BaSn2IF5 (space group Pmma); r2SCAN; electron effective mass: 0.51 m_e
K3TeF (space group Pm-3m); r²SCAN+rVV10; electron effective mass: 0.31 m_e